1. AgPmSrS3 (P2_1/m, no. 11): r2SCAN mh* (∥ b) 0.46 m₀, hole effective mass at 7° from the normal to the bc plane 8.5 m₀, hole effective mass at 7° from the c axis 29 m₀
2. Pt5PdCa8 (I-4, no. 82): r2SCAN Fermi-level DOS projected onto Ca 3d orbitals (per eV per Ca atom) 0.25, Fermi-level DOS projected onto Pd 4d orbitals (per eV per Pd atom) 0.054, Fermi-level DOS projected onto Pt 5d orbitals (per eV per Pt atom) 0.074
3. C3H8NNaO6S (P21/c): r2SCAN+rVV10 c-axis electron effective mass 7.4 m₀, electron effective mass perpendicular to the bc plane 32 m₀
4. VMnAs (P4/nmm): r2SCAN largest spin magnetic moment in an atom-centered sphere 3.77 μB